Q: What does r2SCAN+rVV10 give for a film of ZrSi(111) on Ho(0001)?
A: The work of separation is 2.75 J/m², the shortest distance across is 2.74 Å and the contact potential is 0.78 eV.

Q: What does r2SCAN+rVV10 give for a film of Ca2ZnN2(110) on BiO2(001)?
A: The work of separation is 1.80 J/m², the shortest distance across is 2.14 Å and the interface dipole is -1.79 eV.

Q: What does r2SCAN+rVV10 give for Cmcm NbB(111) on P63mc MoN(10-11)?
A: The work of separation is 4.71 J/m², the shortest distance across is 1.99 Å and the contact potential is 0.46 eV.

Task: estimate the r2SCAN+rVV10 result for Co(0001) on BP(110) (zinc blende structure) (remark: this method failed its lab check).
Answer: work of separation 3.01 J/m², work of adhesion (at most twice the metal's surface energy) 3.01 J/m² and contact angle 79 degrees